Calculations on a Pd dopant on an Ag site in intermetallic ScAgGa in P-6m2, No. 187 (8.33% Pd) with optB88-vdW yield an electronic density of states near the Fermi level (within about 0.4 eV) of 0.633 states/eV per atom.

Calculations on a sheet of tungsten molybdenum telluride WMoTe4 in Cmm2, No. 35 (1 layer) with r2SCAN+rVV10 yield a conduction band minimum below the vacuum level of 3.81 eV.

With r2SCAN+rVV10+SOC, we obtain for a Sb dopant on a Bi site in intermetallic Y4Bi3 in I-43d, No. 220 (1 in 12) an electronic density of states near the Fermi level (within about 0.4 eV) of 0.926 states/eV per atom.

Calculations on CsCl-type VRu with HSEsol yield an electronic density of states near the Fermi level (within about 0.4 eV) of 1.124 states/eV per atom.

With PBEsol+DMFT, we obtain for intermetallic Mg2RuIn in P63/mmc, No. 194 a largest long-lived d-shell local moment in the paramagnetic state of 0.091 μ_B and a largest instantaneous d-shell moment m_inst of 1.340 μ_B.

With DFT (r2SCAN), we obtain for intermetallic TaNbZn2 in P4mm, No. 99 an electronic density of states near the Fermi level (within about 0.4 eV) of 0.779 states/eV per atom and a mixing enthalpy with respect to P4/nmm TaZn and P4/nmm NbZn of 1.124 meV/atom.

With DFT-PBEsol, we obtain for a (11-20) slab of rubidium lithium bismuth chloride RbLi2BiCl6 in R-3, No. 148 (13.1 Å film) (remark: doubtful: the cells may differ in a second way, such as a distortion that only some of them made, so their differences needn't come from the stated change) a theoretical E_g of 3.23 eV.

With PBEsol+DMFT, we obtain for a neutral vacant Nb site in intermetallic TiNbCo6 in Fm-3m, No. 225 (32-atom cell) a largest long-lived d-shell local moment in the paramagnetic state of 0.481 μ_B and a largest instantaneous d-shell moment m_inst of 1.734 μ_B.

With DFT-PBEsol, we obtain for an Al dopant on a Ni site in intermetallic FePt2Ni in P4/mmm, No. 123 (1 in 8) an electronic density of states near the Fermi level (within about 0.4 eV) of 0.948 states/eV per atom, a spin polarization near the Fermi level of -56.11 %, a M_tot per cell of 36.09 μ_B and a largest local spin magnetic moment μ_spin of 3.178 μ_B.

Calculations on Ag2CdSiS3Se in Cm, No. 8 with DFT-PBEsol yield a hole effective mass m_h* harmonically averaged over directions of 1.010 mₑ, a VRH shear modulus G of 17.50 GPa, a VRH-averaged elastic modulus E of 48.08 GPa, a Hill-averaged Poisson ratio of 0.374 and a polycrystalline P-wave velocity of 4.191 km/s.

With DFT (LDA), we obtain for a neutral Te-on-Se antisite in a sheet of W2SeTe3 (36-atom cell, from the pure elements) (remark: doubtful: it includes the strain energy of another functional's geometry) an E_f of 0.64 eV.

Calculations on a sheet of chromium aluminum selenide CrAlSe3 in P21/m, No. 11 (1 layer) with r2SCAN+rVV10 yield an ionisation energy of 5.97 eV.

With r2SCAN+rVV10, we obtain for the neutral La self-interstitial in lanthanum tantalum oxide LaTa3O9 in Pnma, No. 62 (52-atom cell) a theoretical widest band gap in the vicinity of the Fermi level of 3.057 eV and a theoretical HOMO-LUMO gap of 0.000 eV. When undoped LaTa3O9 (perovskite) is measured, the band gap is 3.87 eV.

Calculations on Fe4RhPd4 in I4/mmm with DFT-PBEsol (remark: without LO-TO splitting) yield a highest Γ-point phonon frequency of 244 1/cm.

Calculations on intermetallic MgTiRh4Zn2 in P4/mmm, No. 123 with GAM yield an electronic density of states near the Fermi level (within about 0.4 eV) of 0.444 states/eV per atom.

With RPA@r2SCAN, we obtain for the mercury aluminum tin oxide HgAl2SnO6 in R-3, No. 148 an E_f of -2.21 eV atom⁻¹.

Calculations on the (100) surface of LiEuO2 in Pnma (16.9 Å film) with hybrid DFT (HSE06) yield a net magnetic moment μ of 1.50 μ_B/atom.

With hybrid DFT (HSE06), we obtain for a (11-20) slab of lanthanum bismuth sulfide La3Bi2S in P-3m1, No. 164 (6.7 Å film) an electronic density of states near the Fermi level (within about 0.2 eV) of 0.328 states/eV per atom.

Calculations on an Au dopant on a Ge site in rhombohedral germanium telluride (1 in 16) with DFT-PBEsol (remark: doubtful) yield a substitution energy E_sub of 0.43 eV.

With hybrid DFT (HSE06), we obtain for MgCd3Te4 in P-43m an E_f of -0.70 eV atom⁻¹.

With BEEF-vdW, we obtain for Be substituting for Mg in MgCd2ZnTe4 in Pmm2 (1 in 4) (remark: doubtful: it includes the strain energy of another functional's geometry) a substitution energy E_sub of 1.38 eV.

With r2SCAN+SOC, we obtain for the intermetallic ScZr8 (10-10) surface in P6/mmm, No. 191 (7.4 Å film) a work function φ of 4.18 eV.

Calculations on the lithium silver bismuth chloride LiAg2BiCl6 in R3, No. 146 with DFT (r2SCAN) yield a unit cell dimension a of 6.819 Å and a unit-cell parameter c of 18.12 Å.

Calculations on the MgCd3STe3 (11-20) surface in P3m1, No. 156 (4.5 Å film) with hybrid DFT (HSE06) yield a theoretical E_g of 3.26 eV.

With DFT (r2SCAN), we obtain for Sb substituting for S (site 2 of 3) in Cd2STe in P3m1 (1 in 9) a unit cell dimension a of 4.410 Å, a unit-cell parameter c of 21.76 Å, a ⟨d_NN⟩ (dopant site, 4-fold coordination) of 2.754 Å and a relative change in volume per atom of 1.183 %.

Calculations on a neutral vacant Nb site (site 3 of 3) in tantalum niobium vanadium nitride TaNb3VN5 in Amm2, No. 38 (50-atom cell, from the pure elements) with DFT-PBEsol yield an E_f of 4.02 eV.

With hybrid DFT (HSE06), we obtain for a Sc dopant on a Ta site (next to 8 Ta) in intermetallic Ta7Mo5 in Cmmm, No. 65 (1 in 14) an electronic density of states near the Fermi level (within about 0.4 eV) of 0.683 states/eV per atom.

With r2SCAN+SOC, we obtain for Ni4Cu3Zn in I4/mmm an electronic density of states near the Fermi level (within about 0.4 eV) of 1.295 states/eV per atom.

Calculations on a Sb dopant on a S site (site 2 of 3) in Mg2Pb4S3Se3 in P1, No. 1 (1 in 6) with hybrid DFT (HSE06) (remark: doubtful: it includes the strain energy of another functional's geometry) yield a substitution energy E_sub of 2.22 eV.

Calculations on a neutral Y interstitial in MgY3N in Pm-3m (40-atom cell) with HSE03 yield an electronic density of states near the Fermi level (within about 0.4 eV) of 0.600 states/eV per atom.

With hybrid DFT (HSE06), we obtain for the intermetallic Ag7In3 (100) surface in C2/m, No. 12 (7.3 Å film) a work function φ of 4.25 eV.

Calculations on a neutral vacant Mg site in magnesium nickel oxide Mg2NiO3 in P-3m1, No. 164 (54-atom cell) with hybrid DFT (HSE06) yield a theoretical widest band gap in the vicinity of the Fermi level of 2.896 eV, a theoretical HOMO-LUMO gap of 0.381 eV, a M_tot per cell of 16 μ_B and a largest local spin magnetic moment μ_spin of 1.727 μ_B.